Na3TeO3F3 in R3, at 6 GPa by HSE06 => lowest zone-centre optic mode frequency (negative when imaginary) 140.6 cm⁻¹
BaAl2Ge2O8 in P-3 by rigid-ion Morse (force field) => lowest zone-centre optic mode frequency (negative when imaginary) 91.23 cm⁻¹
monoclinic CsS2V in C2/c, -2% uniaxial strain along [010] by PBEsol => lowest zone-centre optic mode frequency (negative when imaginary) 45.20 cm⁻¹
cubic GeLa2Zn in Fm-3m by HISS+SOC => lowest zone-centre optic mode frequency (negative when imaginary) 113.1 cm⁻¹
triclinic InSb2Te in P-1 by PBEsol => lowest zone-centre optic mode frequency (negative when imaginary) 35.55 cm⁻¹
Sc2In2YN5 in R-3m by PET-OMAD-S (machine-learned potential) => lowest zone-centre optic mode frequency (negative when imaginary) 82.56 cm⁻¹, mean phonon thermal conductivity κph at a temperature of 300 K 7.560 W/m-K, phonon thermal conductivity perpendicular to the c-axis at 300 K 8.096 W/m-K, c-axis lattice thermal conductivity at 300 K 6.488 W/m-K, isotropic average of the lattice thermal conductivity tensor at 300 K in the absence of isotopic disorder 7.564 W/m-K
BiTeS2 in C2 by rVV10 => lowest zone-centre optic mode frequency (negative when imaginary) 30.91 cm⁻¹
monoclinic CuGe3NiO8 in Cm, -1.5% biaxial strain in the (100) plane by PBEsol => lowest zone-centre optic mode frequency (negative when imaginary) 151.0 cm⁻¹